Calculated properties

With PBEsol, we obtain for the band of the Si-H stretch of SiH2 bonded to Cl and Ge (the higher in wavenumber of 2 such; one mode per cell) at the reacting site after the step SiH2Cl2(g) → SiH2Cl* + Cl* (at two bonded surface atoms (bare Si and bare Ge)) on otherwise H-saturated Si(110) surface (cell area 1.3 nm²) (remark: the product may have lower forms) a harmonic wavenumber of 2169 cm-1.
Calculations on the band of the Hf-N stretch of N bonded to two C and Hf (mixed with the rock of CH3 bonded to C; the higher in wavenumber of 2 such; one mode per cell) at the reacting site before the step O-H* + O-Hf(NEtMe)3* → (O)2Hf(NEtMe)2* + HNEtMe (earlier: Hf(NEtMe)4 binds at O-H and loses NEtMe as HNEtMe) on a-SiO$_{2}$ with 4.1 surface OH sites per nm² (cell area 1.5 nm²) with r2SCAN+rVV10 (remark: such values missed their lab check in r2SCAN+rVV10; one small patch, and a learned potential made the glass) yield a harmonic wavenumber of 584 cm-1 and a harmonic wavenumber with D in place of H of 507 cm-1.
With PBEsol, we obtain for the band of the antisymmetric C-H stretch of CH3 bonded to C (6 modes per cell) at the reacting site after the step SiH3(NiPr2) → SiH3* + NiPr2* on bare Mo(110) (1.1 nm² cell) (remark: such values missed their lab check in r2SCAN+rVV10; the product may have lower forms) a harmonic wavenumber (intensity-weighted mean) of 3033 cm-1.
With PBEsol at r2SCAN's lattice, we obtain for the sulfur-fluorine pair (S$_\text{N}$–F$_\text{i}$) in GaN (charge 0, Cs symmetry, local vibrational mode: the highest of 7, mostly of atoms other than the defect's F) a harmonic wavenumber of 764 cm-1.
With PBEsol, we obtain for the band of the scissor of NH2 bonded to two Hf (one mode per cell) at the reacting site after the step N-H* + MoO2Cl2 → N-MoO2Cl* + HCl on aminated monoclinic-phase HfO$_{2}$(001) surface with 3.8 nm⁻² bridging NH$_{2}$ plus 3.8 nm⁻² bridging OH (cell area 1.1 nm²) (remark: such values missed their lab check in r2SCAN+rVV10; the product may have lower forms) a harmonic wavenumber of 1493 cm-1.
With rev-vdW-DF2, we obtain for the band of the Al-O stretch of O bonded to Al, Ga and In (mixed with the In-O stretch of O bonded to Al, Ga and In; one mode per cell) at the reacting site after the step O-AlMe(OiPr)* + H2O → O-Al(OH)(OiPr)* + CH4 (earlier: AlMe2(OiPr) monomer binds at O-H and loses Me as CH4) on amorphous InGaZnO4 with 6.9 OH per nm² (1.2 nm² cell) (remark: such values missed their lab check in r2SCAN+rVV10; one small patch, and a learned potential made the glass; the product may have lower forms) a harmonic wavenumber of 727 cm-1.
With PBEsol, we obtain for the band of the wag of CH2 bonded to C and N (mixed with the umbrella of CH3 bonded to C; one mode per cell) at the reacting site after the step N-Hf(NH2)(NEtMe)2* + NH3 → N-Hf(NH2)2(NEtMe)* + HNEtMe (earlier: Hf(NEtMe)4 binds at N-H and loses NEtMe as HNEtMe, then NH3 replaces the grafted group's NEtMe with NH2, releasing HNEtMe) on β-Si$_{3}$N$_{4}$(0001) with 6.0 NH$_{2}$/nm² and 6.0 NH/nm² (cell area 1.5 nm²) (remark: such values missed their lab check in r2SCAN+rVV10; the product may have lower forms) a harmonic wavenumber of 1334 cm-1.